Calculated properties

Within r²SCAN, AuPdV₂S₄ (#149) (+1% [0001] uniaxial strain, lateral dimensions fixed) is found to have a mean density of states in a window of roughly ±0.4 eV centred on E_F of 0.465 states/eV per atom, a total energy per atom referenced to zero strain of 2.039 meV per atom and an axial stress under uniaxial loading (tensile positive) of 3.985 GPa.

Within AM05, Sn5GeSe6 (C2/m) (remark: doubtful: it includes the strain energy of another functional's geometry) is found to have an enthalpy of formation of -0.39 eV atom⁻¹.

Zr₂Hf₂CN₃ (#156) (at 3 GPa) was studied in DFT-LDA, where its mean density of states in a window of roughly ±0.2 eV centred on E_F equals 0.260 states/eV per atom.

ReVMo₂S₈ (#44) was studied in rVV10, where its average volume per atom equals 18.2 Å3/atom.

ordered NaTaSe₁.₅S₀.₅ (#156) (biaxially strained by +1% in the (0001) plane) was studied in SevenNet-l3i5 (machine-learned potential), where its average volume per atom equals 20.5 Å3/atom.

Within r²SCAN, InB₃P₃As (#8) (at 6 GPa) is found to have a first-shell B bond distance (max.) of 2.213 angstrom and a relative volume change of -4.755 %.

Within LAK, Ti₄GeC₂P (#187) is found to have a theoretical band gap of 0.00 eV.

Cr₂Al₂C₃ (#12) was studied in r²SCAN, where its theoretical band gap equals 0.00 eV.

Within HSE, SnFe₂Sr₃Se₉ (#164) is found to have a net magnetization of 0.52 Bohr magnetons per atom.

TiCo₂Si₂ (#139) was studied in GGA-PBEsol, where its enthalpy of formation equals -0.70 eV atom⁻¹.

Within PET-OMAD-S (machine-learned potential), GaAg₃ (#221) is found to have an average volume per atom of 16.3 Å3/atom.

ZnLiTlS₂ (#119) was studied in r²SCAN, where its electron effective mass equals 0.29 m₀.

AlPt₁₂Fe₃ (#123) (biaxially strained by +1.5% in the (001) plane) was studied in r²SCAN, where its mean density of states in a window of roughly ±0.4 eV centred on E_F equals 0.668 states/eV per atom, its spin polarization around the Fermi energy equals -2.82 % and its highest spin moment of any atom equals 3.560 μ_B.

Cd4SiGe3N8 (P-4) was studied in r²SCAN, where its electron effective mass equals 0.18 m₀.

Within MACE-MPA-0 (machine-learned potential), MgSnP2O8 (C2/m) (-0.5% biaxial strain in the (010) plane) is found to have a total energy per atom referenced to zero strain of 0.228 meV per atom and a direction-averaged in-plane stress σ_ip (positive for tension) of -0.625 GPa.

Ti4Mo3 (Cm) (-1% biaxial strain in the (010) plane) was studied in EAM (force field), where its total energy per atom referenced to zero strain equals 2.186 meV per atom and its direction-averaged in-plane stress σ_ip (positive for tension) equals -2.110 GPa.